DFT results

Q: What does r²SCAN give for N at a vacancy of Pd near Pd on Al's site in Pd₂Al₃ [P3̄m1] (replacing one 1a Al atom) (remark: not checked against measurements; probably only metastable against splitting into two defects)?
A: The formation energy referenced to interstitial N beside a vacancy on the 1an Al site is -0.30 eV.